Cu3Au-type Pt3Sn, (001) biaxial strain, ε = +1% by PET-OMat-S (machine-learned potential) -> softest optical mode frequency at q = 0 (negative if unstable) 74.04 1/cm
Au6As2O6SeS (space group R3, No. 146) by GGA-PBEsol -> softest optical mode frequency at q = 0 (negative if unstable) 23.81 1/cm
B2PSb (space group P-4m2, No. 115), keeping the B2PAs lattice by r²SCAN -> softest optical mode frequency at q = 0 (negative if unstable) 206.8 1/cm
Al5N2P2As (space group Imm2, No. 44) by r2SCAN+D4 -> softest optical mode frequency at q = 0 (negative if unstable) 94.99 1/cm, one-third of the trace of the high-frequency dielectric tensor 7.094, long-wavelength refractive index n∞ averaged over polarisation directions 2.663